Calculated properties

AlCuS$_2$ (space group P6$_3$/mmc), +2.4% uniaxial strain along [11-20] / MACE-MPA-0+D3(BJ) (machine-learned potential) / energy relative to the unstrained cell: 2.935 meV/atom / uniaxial stress, positive in tension: 2.179 GPa
W2Rh3Zn (space group P4/mmm) / MS2 / energy of formation: -0.3 eV per atom
Al$_2$SiS (space group I$\bar{4}$2d) / PBEsol / volume: 22 Å³ per atom
MoNb$_4$Si (space group Cmmm) / PET-OMat-S (machine-learned potential) / shear modulus (Hill average): 53.65 GPa / Young's modulus (Hill average): 146.7 GPa / highest zone-centre vibration of the computed cell: 295.6 cm⁻¹ / energy of mixing from Nb5Si and Mo5Si in the Cmmm structure: 7.238 meV/atom / Poisson's ratio (Hill average): 0.367 / longitudinal speed of sound in a polycrystal: 5.627 km/s
Sr2HgO2Cl2 (space group C2/m), -1% biaxial strain in the (001) plane / PBEsol / calculated band gap: 3.5 eV
BN (space group Fmm2), at 1 GPa / r²SCAN+rVV10 / lattice constant a: 2.502 Å / lattice constant b: 6.391 Å / lattice constant c: 4.325 Å / density: 2.383 g/cm³ / mean distance to the nearest neighbour: 1.443 Å / shortest distance from N to its first shell of neighbours: 1.443 Å [expt.: BN (phase not stated) at ambient pressure: density 2.27 g/cm³ (theoretical density)]
SbAlO2S (space group P4mm) / MACE-MPA-0 (machine-learned potential) / volume: 15 Å³ per atom
TaNb$_4$CN$_4$ (space group P$\bar{6}$m2) / PBEsol (remark: without LO-TO splitting) / top optical phonon: 687 cm⁻¹
CClN (space group Pmmn), at 1.5 GPa / rVV10 / lowest optical phonon at the zone centre (negative if imaginary): 91.36 cm⁻¹
La2PtSi3 (space group Imm2) / r²SCAN / volume: 22 Å³ per atom
MgCdS2 (space group R3m) / mBEEF / volume: 24 Å³ per atom
RhNbBaAs$_2$ (space group I$\bar{4}$m2) / r²SCAN / resistivity times mean free path, ρλ (along c): 57.24 10⁻¹⁶ Ω m²